First-principles data

crystal; space group; method; result
AsGd3O7; C2221, no. 20; PBE+U; "lattice constant a 7.477 Å; lattice constant b 10.53 Å; lattice constant c 7.453 Å"
Hf2S5Se3Sn2; Pm, no. 6; r²SCAN+D3(BJ); mean distance from the Hf site to its 6 nearest neighbours 2.595 Å